Computed values

We ran DFT (r2SCAN) on an extra La atom in amorphous MoN (relaxed from the largest voids, mean over sites) (remark: a learned potential made the glass) and found that its net Bader charge on La in the relaxed resting position is 1.80 e, its QTAIM atomic volume of La at the equilibrium position is 18.1 Å³, its magnetic moment of La at rest is 0 μ_B and its relaxed NN distance around La is 2.35 angstrom.